Simulation summary

| formula | symmetry | system | functional | remark | result |
|---|---|---|---|---|---|
| TiV2NbO8 | Cmmm | under biaxial strain of +1.2% in the (100) plane | r2SCAN meta-GGA | - | net magnetic moment μ 0.2 μB/atom |
| CSi9 | I-4 | - | GFN1-xTB (tight binding) | - | C13 79.32 GPa; C33 156.0 GPa; C44 69.95 GPa; Poisson's ratio (Hill) 0.277; theoretical Vickers hardness (H_v, empirical model) 8.238 GPa; polycrystalline longitudinal elastic wave velocity v_l 8.808 km/s |
| Sc2Ru3Fe3C2 | P-4m2 | - | DFT (PBE) | - | net magnetic moment μ 0.2 μB/atom |
| NbGeC2 | P3m1 | cell parameters taken from NbSiC2 | DFT (PBEsol) | - | density of states within about 0.4 eV of the Fermi energy 0.221 states/eV per atom |
| Sr3ZrTiRuO9 | P3m1 | -2.4% uniaxial strain along [0001] | r2SCAN meta-GGA | - | net magnetic moment μ 0.1 μB/atom |
| W3Mo2 | Fmmm | -2% biaxial strain in the (001) plane | PET-OMat-S (machine-learned potential) | - | V/N 16 Å³/atom |
| YInTe2Cl2 | - | sheet | RPBE | doubtful | valence band maximum below the vacuum level 5.7 eV |
| Ni6GeSi | P4/mmm | -3.6% biaxial strain in the (001) plane | PET-OMat-S (machine-learned potential) | - | V/N 11 Å³/atom |
| TaMoSSe3 | P3m1 | - | DFT-LDA | - | density of states within about 0.2 eV of the Fermi energy 0.452 states/eV per atom |
| IrNi2Cu | Cmcm | - | DFT (PBE) | - | density of states within about 0.4 eV of the Fermi energy 1.361 states/eV per atom; near-E_F spin polarization -5.75 %; largest single-site spin moment (m_max) 0.221 μ_B; total energy with respect to the Pmmm-ordered phase -9.177 meV per atom |
| Pb3ZrTi2O9 | Pmm2 | under biaxial strain of +1% in the (010) plane | DFT-LDA | - | harmonic average of the effective mass of holes over crystal directions 0.481 m0; total energy per atom referenced to zero strain 1.364 meV per atom; average of the two in-plane principal stresses (tension taken as positive) 1.965 GPa |
| Cr2HF | P-4m2 | at 3 GPa | r2SCAN meta-GGA | not the ground state | net magnetic moment μ 1.4 μB/atom |